Task: estimate the scalar-relativistic PBE0 result for a free pair of neutral fluorine and xenon atoms (lowest electronic state found, classical scattering, repulsive part of the potential, vs. center-of-mass energy) (remark: not checked against measurements).
Answer: momentum-transport cross section for collisions at 100 eV 3.30 Å², momentum-transport cross section for collisions at 300 eV 2.03 Å², momentum-transport cross section for collisions at 1000 eV 0.991 Å² and momentum-transport cross section for collisions at 3000 eV 0.460 Å²

Q: What does LAK give for Mg2Tl in P-62m (r2SCAN structure)?
A: The ballistic-limit conductance per cross-sectional area, current crossing the (0001) plane is 0.551 ×10¹⁵ S/m², the ballistic-limit conductance per cross-sectional area, current crossing the (10$\bar{1}$0) plane is 0.440 ×10¹⁵ S/m², the ballistic-limit conductance per cross-sectional area, current crossing the (11$\bar{2}$0) plane is 0.432 ×10¹⁵ S/m² and the ballistic-limit conductance per cross-sectional area, current crossing the (10$\bar{1}$1) plane is 0.561 ×10¹⁵ S/m².

Q: What does optB88-vdW//rev-vdW-DF2 give for the ligand-dissociation step Rh(cyclo[C(CHCH$_3$)CHCHCHCH])* ⟶ Rh* + cyclo[C(CHCH$_3$)CHCHCHCH]* at the Rh(211) surface (remark: this method puts whole depositions too far uphill)?
A: The ΔE$_{rxn}$ (species adsorbed separately) is 0.07 eV.

Task: estimate the r²SCAN+rVV10 result for Ce-doped 180° (010) domain wall (Ce on the Hf site) in the polar orthorhombic Pca2_1 phase of HfO$_2$ (tetragonal mode preserved across the wall, polar layers in registry, charge state 0, defect at (0, 0, 0) in the nonpolar parent cell, one defect per 53 Å² of wall).
Answer: minimum Ce bond length at the lowest-energy domain-wall site 2.13 Å, Bader charge of Ce at its most stable site at the domain wall 2.42 e, shortest bond length of Ce in the energetically favored domain 2.12 Å and net Bader charge of Ce in the lower-energy domain 2.41 e

Task: estimate the HSE06 (relaxed in HSE06) result for an interstitial N$_2$ molecule in a-InGaO with In:Ga = 1:5 (relative to N$_2$ in the gas phase, Fermi level at the CBM, averaged over positions next to voids) (remark: a learned potential made the glass; not checked against measurements; without dispersion).
Answer: formation energy of the defect in the 0 charge state 1.36 eV

Task: estimate the LAK on r²SCAN geometries result for an O atom (neighbours Zn at 1.96 Å (which has 4 O), In at 2.10 Å (4 O), In at 2.28 Å (5 O), In at 2.33 Å (5 O); 2.72 Å from the defect) at an O vacancy (charge +1; the missing O was bonded to 4 In; nearest metals In at 2.2 Å, In at 2.3 Å, In at 2.5 Å, In at 2.5 Å and Ga at 3.5 Å) in amorphous InGaZnO4 of low density (5.53 g/cm³) (remark: a learned potential made the glass; this form is never the stable one in HSE06).
Answer: s contribution to the local spin moment in the PAW sphere 0.006 electrons and l = 1 projected spin population in the atom's PAW augmentation sphere 0.054 electrons

Task: estimate the ωB97X-D3(BJ) result for the product complex of the vapor-phase ligand redistribution InF$_3$ + Zn(C$_2$H$_5$)$_2$ → In(C$_2$H$_5$)F$_2$ + Zn(C$_2$H$_5$)F (spin multiplicity 1).
Answer: distance between the Zn and F atoms that become bonded in the reaction 1.97 Å and Zn-F Mayer bond order (bond formed by the reaction) 0.41

Q: What does r²SCAN+rVV10 give for a C atom (in C6H18N3Sn; bonded to 3 H and N; one of 6 alike) of reacted Sn(NMe2)4 (split into C6H18N3Sn (on Ge) and C2H6N (on Si)) on (100)-oriented Si$_{0.5}$Ge$_{0.5}$ in the 2×1 dimer reconstruction with one chemisorbed H at every dimer atom (surface coverage 0.82 nm⁻²) (remark: one random arrangement of the alloy; other products may be lower)?
A: The distance from C to its nearest bonded H neighbour is 1.09 Å, the longest C-H bond distance is 1.10 Å, the d_C-N is 1.46 Å and the height z (z = 0 at the top heavy atom of the adsorbate-free surface) is 3.4 Å.

Task: estimate the HSE06 + transition-state theory with a kT/h prefactor result for an O-vacancy defect near the Hf$_{0.5}$Zr$_{0.5}$O$_2$(100) (orthorhombic)/SiO$_2$ (amorphous) interface (1.8 Å into the orthorhombic Hf0.5Zr0.5O2 from interface 1, total charge +1, reaction: H in the O vacancy → the vacancy + H on a nearby anion) (remark: one path at one site in one model; not checked against measurements).
Answer: log10(k$_f$/s⁻¹) with zero-point energy correction at 125 °C -25.1, log10(k$_f$/s⁻¹) with zero-point energy correction at 400 °C -9.4, log10 of the reverse-reaction rate per second with zero-point vibrational energy correction, 125 °C 10.3 and log10 of the reverse-reaction rate per second with zero-point vibrational energy correction, 400 °C 11.6

Q: What does RPBE give for Ru2Al3 in I4/mmm?
A: The unit cell dimension a is 3.1187 Å and the c is 14.4558 Å.

Task: estimate the r²SCAN+rVV10 result for perovskite BaTiO3 with 1 Al for Ti and 1 Ta for Ti in 8 formula units (lowest arrangement found, stress-free, space group Cm) (remark: not checked against measurements).
Answer: average Ba–ligand bond length 2.823 Å, length of the shortest bond to any barium atom 2.749 Å, CN_eff(Ba) 11.9, maximum atomic displacement of Ba relative to its ideal position 0.11 Å, average Ti–ligand bond length 1.963 Å and length of the shortest bond to any titanium atom 1.857 Å

Task: estimate the GGA-PBEsol result for polar orthorhombic (Pca21) ZrO2 with Y on 12.5% of the cation sites and compensating vacancies on 3.12% of the O sites, with the dopants filling adjacent cation planes in turn, normal to the polar phase's a axis (stress-free, Zr28Y4O62 cell, lowest unconstrained path found for polarization reversal in 32 formula units) (remark: not checked against measurements; the polar phase is strongly distorted).
Answer: energy barrier for polarization reversal 6.6 meV per formula unit